Calculated properties

## Sr2CaWO6 in Pmmn, orthorhombic
PBE results
hole mass (harmonic mean over directions): 1.732 m_e

## cotunnite hafnium oxide in Pnma, orthorhombic
PBEsol results
hole mass (harmonic mean over directions): 0.999 m_e

## CaSrSn2O6 in P4/mmm, tetragonal
RPBE results
remark: doubtful
hole mass (harmonic mean over directions): 1.049 m_e

## Pb3SnHf2O9 in P4/mmm, tetragonal
vdW-DF2 results
hole mass (harmonic mean over directions): 1.797 m_e